{"formula": "BaCaBiPO6", "sg": "R3", "xc": "MACE-MPA-0+D3(BJ) (machine-learned potential)", "shear modulus (Hill average) [GPa]": 42.27, "Young's modulus (Hill average) [GPa]": 113.4, "elastic constant C11 [GPa]": 202.4, "elastic constant C12 [GPa]": 97.78, "elastic constant C13 [GPa]": 64.47, "elastic constant C33 [GPa]": 215.4}
{"formula": "β-molybdenum disilicide", "sg": "P6₂22", "case": "(10-10) in-plane biaxial strain of -2.4%", "xc": "BEEF-vdW", "computed band gap [eV]": 0.00}
{"formula": "SrPd2SiP", "sg": "I4mm", "case": "on the lattice of SrPd2GeP", "xc": "GGA-PBEsol", "lowest optical phonon at the zone centre (negative if imaginary) [cm⁻¹]": 86.35}
{"formula": "KHI₂", "sg": "I4/mcm", "case": "(001) in-plane biaxial strain of -1.5%", "xc": "vdW-DF3-opt1", "mean in-plane stress, positive in tension [GPa]": -0.544}
{"formula": "BaCa2S3", "sg": "Immm", "xc": "GGA-PBEsol", "static permittivity": 16.3}
{"formula": "CdHg₂Zn₂S₅", "sg": "Imm2", "case": "same cell size and shape as CdHg₂Zn₂Se₅", "xc": "r²SCAN", "computed smallest direct gap [eV]": 0.553}
{"formula": "RbKCaSnO₄", "sg": "P2/m", "case": "(001) in-plane biaxial strain of +3%", "xc": "PET-OMat-S (machine-learned potential)", "energy relative to the unstrained cell [meV/atom]": 15.24, "mean in-plane stress, positive in tension [GPa]": 4.901}
{"formula": "VAu₇", "sg": "Fm-3m", "case": "same cell size and shape as VRh₇", "xc": "HSE", "computed band gap [eV]": 0.00}
{"formula": "WNbAl₁₀", "sg": "P312", "xc": "GGA-PBEsol", "volume [Å³ per atom]": 15.6}
{"formula": "MgB₂GeN₄", "sg": "I-42m", "xc": "HSE", "computed smallest direct gap [eV]": 4.490}
{"formula": "Au", "sg": "Fm-3m", "case": "+3% biaxial strain in the (111) plane, other dimensions held", "xc": "DFT-LDA", "resistivity times mean free path, ρλ (in the basal plane) [10⁻¹⁶ Ω m²]": 8.637, "resistivity times mean free path, ρλ (along c) [10⁻¹⁶ Ω m²]": 8.531, "energy relative to the unstrained cell [meV/atom]": 32.00, "mean in-plane stress, positive in tension [GPa]": 9.684}
{"formula": "Nb₂SiGeSe₂", "sg": "P-4m2", "xc": "r2SCAN+D3(BJ)", "remark": "doubtful: the reference from which the result counts may be unsound", "energy of mixing from NbSiSe and NbGeSe in the P4/nmm structure [meV/atom]": 2.077}
{"formula": "Ag₂CdSiSSe₃", "sg": "Cm", "xc": "DFT-LDA", "remark": "doubtful: the gap is so narrow that the bands may be inverted", "hole mass (harmonic mean over directions) [m_e]": 0.672}
{"formula": "ZrTa2MoSi2", "sg": "Cm", "xc": "r²SCAN", "volume [Å³ per atom]": 16.3}
{"formula": "chalcopyrite copper indium sulfide", "sg": "I-42d", "case": "(001) in-plane biaxial strain of +3%", "expt.": "unstrained CuInS2 (chalcopyrite, I-42d): a = 5.528, c = 11.08 Å (298 K), density 4.75 g/cm³", "xc": "HSE", "lattice constant a [Å]": 5.717, "lattice constant c [Å]": 10.76, "density [g/cm³]": 4.580, "mean distance to the nearest neighbour [Å]": 2.399, "shortest distance from Cu to its first shell of neighbours [Å]": 2.369, "longest distance from Cu to its first shell of neighbours [Å]": 2.369}
{"formula": "ZrCo₂As₂", "sg": "I4/mmm", "xc": "BLYP", "volume [Å³ per atom]": 15.8}